Computed values

rev-vdW-DF2 run on enol Hacac on the unpassivated rhodium (111) surface, coverage 1.01 × 10¹⁴ cm⁻², molecular state finished: min. d(C–Rh), adsorbate C to surface Rh = 2.14 Å